{"compound": "Rh₄NiSi₂", "space_group": "R3̄m", "system": "aluminum substituting for silicon (Al(Si)), 1 out of 8", "method": "DFT-PBEsol", "energy of substitution [eV]": 0.7}
{"compound": "Cd₂HgSeTe₂", "space_group": "P3m1", "system": "chlorine substituting for selenium (Cl(Se)) (site 1 of 2), 1 out of 6", "method": "TM", "remark": "doubtful: it includes the strain energy of another functional's geometry", "energy of substitution [eV]": 0.3}
{"compound": "In₂GaP₂As", "space_group": "P3̄m1", "system": "tin substituting for arsenic (Sn(As)), 1 out of 4", "method": "DFT-HSE06", "remark": "doubtful", "energy of substitution [eV]": 0.4}
{"compound": "Zr₃Ti₃Ge₂Si", "space_group": "P31m", "system": "bismuth substituting for germanium (Bi(Ge)), 1 out of 12", "method": "DFT-HSE06", "energy of substitution [eV]": 1.1}
{"compound": "TaMoS4", "space_group": "R3m", "system": "Fe substituting for Ta, 1 in 4", "method": "DFT-r2SCAN", "remark": "doubtful: it includes the strain energy of another functional's geometry", "energy of substitution [eV]": 2.3}
{"compound": "Hf5Si3", "space_group": "P63/mcm", "system": "In substituting for Hf (15-fold site), 1 in 20", "method": "DFT-HSE06", "energy of substitution [eV]": 2.3}
{"compound": "Ag₅Al₂", "space_group": "P1̄", "system": "indium substituting for aluminum (In(Al)), 1 out of 8", "method": "DFT-PBEsol", "energy of substitution [eV]": 0.3}
{"compound": "NbSi", "space_group": "P2₁3", "system": "tantalum substituting for niobium (Ta(Nb)), 1 out of 16", "method": "optB88-vdW", "remark": "doubtful: it includes the strain energy of another functional's geometry", "energy of substitution [eV]": 0.0}